- orthorhombic AlGa5As6 in C222, no. 21, +2% biaxial strain in the (001) plane: HSE06@PBE computed direct gap Eg,dir 0.711 eV
- TeO3 in R-3c, -3% biaxial strain in the (0001) plane: HSE06@PBE computed direct gap Eg,dir 2.740 eV